{"formula": "NiSi3P4", "sg": "I-42m", "case": "(110) biaxial strain, ε = +1.5%", "xc": "SevenNet-l3i5+D3(BJ) (machine-learned potential)", "total energy per atom referenced to zero strain [meV/atom]": 2.981, "half-trace of the in-plane stress tensor (compression negative) [GPa]": 1.912}
{"formula": "WSnLi2S6", "sg": "R3", "xc": "PET-OMat-S (machine-learned potential)", "remark": "without LO-TO splitting", "highest phonon wavenumber at q = 0 (without LO–TO splitting) [cm^-1]": 419}
{"formula": "InSc4YN6", "sg": "Cm", "xc": "r2SCAN meta-GGA", "average electron effective mass [m₀]": 0.33}
{"formula": "CdZnSe2", "sg": "R3m", "xc": "GGA-PBEsol", "V/N [A^3/atom]": 25.2}
{"formula": "Co4TaZrSi4", "sg": "C2/m", "xc": "MACE-MPA-0 (machine-learned potential)", "isotropic shear modulus μ (Hill approximation) [GPa]": 113.0, "E_VRH [GPa]": 286.9, "Poisson's ratio (Hill)": 0.270, "polycrystalline P-wave velocity [km s⁻¹]": 6.718, "polycrystalline shear wave velocity [km s⁻¹]": 3.773, "Debye temperature ΘD from the average sound velocity [K]": 531.9}
{"formula": "Ga4In2Se3S3", "case": "sheet, uniaxial strain of +6% parallel to the shortest primitive vector, no Poisson relaxation", "xc": "GGA-PBE", "remark": "doubtful", "EA [eV]": 4.45}
{"formula": "Al2GaCu2", "sg": "P3m1", "xc": "PBE+D4", "density of states N(E) averaged over approximately EF ± 0.2 eV [states/eV per atom]": 0.311}
{"formula": "MoHfN2F2", "sg": "P-4m2", "xc": "GGA-PBEsol", "V/N [A^3/atom]": 10.8}
{"formula": "CuMo", "sg": "R-3m", "case": "keeping the NbCu lattice", "xc": "r2SCAN meta-GGA", "average nearest-neighbor distance ⟨dNN⟩ [Å]": 2.737, "avg. NN distance at the Mo site (12 neighbors) [Å]": 2.781}
{"formula": "SnHf2Ba3O9", "sg": "P4/mmm", "xc": "GGA-PBE", "remark": "doubtful: it includes the strain energy of another functional's geometry", "E_f [eV per atom]": -2.97}
{"formula": "PtSnMoS6", "sg": "P3m1", "xc": "rev-vdW-DF2", "density of states N(E) averaged over approximately EF ± 0.2 eV [states/eV per atom]": 0.170}
{"formula": "HCoSe2", "sg": "Cmcm", "case": "at 5 GPa", "xc": "GGA-PBEsol", "density of states N(E) averaged over approximately EF ± 0.2 eV [states/eV per atom]": 0.406}